Computed values

vdW-DF3-opt2 predicts that Ag1 Bi1 Cl6 (C2, #5) has a formation enthalpy of -0.73 eV atom⁻¹. PBE gives the (0001) face of Na2 Se6 Ta3 (P-62m, #189) a work function of 1.65 eV. PBE with spin-orbit coupling, by independent particles and with the shift to HSE06's gap, where absorption reaches 1 per μm predicts that F2 Te1 Th1 (Pmmn, #59) (gap: HSE06, wavelength: 589, thickness: 500) (remark: by direct transitions alone, 0.09 eV above the indirect gap) has an optical absorption edge (taken at α = 1 μm⁻¹, SOC included) of 1.94 eV. r2SCAN+rVV10 gives the (001) face of Ba1 Ni1 Sn3 (I4mm, #107) (without spin polarization) a surface energy per unit area of 0.93 J/m2.